TaNi$_2$Te$_2$Se (space group P2$_1$/m); r2SCAN+rVV10; permittivity at 633 nm (ε1) 9.1; permittivity at 633 nm (ε2) 12